r2SCAN+rVV10 and r2SCAN gives Ba4OCl6 (P63mc) an electron polaron coupling constant α of 3.09, a conduction-band polaron binding energy of 98 meV, an electron effective mass including polaronic renormalisation of 0.97 m₀ and a mean energy of the longitudinal polar phonons of 30 meV. r2SCAN + SOC gives AgP3Se6 (C2) (remark: The undoped crystal's own electrons and holes change the coefficient by 10 μV/K or more up to 10¹⁸ per cm³ at 900 K, and the second set's often at heavier doping and lower temperature too. Those values hang on the gap, and on giving electrons and holes the same relaxation time. r2SCAN usually makes a gap too narrow. HSE06 gives these bands a gap of 1.38 eV) an undoped thermopower S at 600 K with relaxation time inversely proportional to the DOS of 119 μV K⁻¹ and an undoped thermopower S at 900 K with relaxation time inversely proportional to the DOS of 85 μV K⁻¹.